Within r²SCAN+rVV10, monoclinic VNBr2 (No. 12) is found to have a maximum magnetic moment on an individual atom of 1.77 μ_B, a saturation magnetisation μ_0M_s of 0.00 T and a min(E_non-FM) − EFM of -160 meV per magnetic atom.
TlFeSe2 (Pna21) was studied in r²SCAN, where its maximum magnetic moment on an individual atom equals 3.41 μ_B, its saturation magnetisation μ_0M_s equals 0.00 T and its min(E_non-FM) − EFM equals -495 meV per magnetic atom. Measurements on TlFeSe2 (C2/m) find an ordered moment of 2.1 μB (for Fe, moment perpendicular to chain).